First-principles data

We ran LDA on ZrTi$_3$Co$_4$Si$_4$ (space group No. 107) (remark: doubtful: it includes the strain energy of another functional's geometry) and found that its energy relative to the composition-weighted average of ZrCoSi and TiCoSi in their P4/nmm forms is 18.94 meV/atom.